Crystal; Space group; Theory; Result
ZnInGaSe4; I-4; r2SCANh; computed energy band gap 2.28 eV
Sc₁₀Al₄O₃; No. 139; r²SCAN; magnetization M 0.00 μB/atom